Calculations on triclinic Cu23 Mn1 O24 (P$\bar{1}$) with r2SCAN+U yield a volume per atom of 10.8 Å³/atom.